Calculated properties

Q: What does r2SCAN give for an O atom (neighbours Ga at 1.86 Å (which has 4 O), Ga at 1.90 Å (4 O), Zn at 2.10 Å (4 O)) in a-InGaZnO4 model prepared by cooling at 270 K/ps (quenched sample no. 8, free of defects) (remark: not checked against measurements; a learned potential made the glass)?
A: The initial-state contribution to the O 1s binding energy shift from the average over O atoms in the defect-free film is 0.58 eV.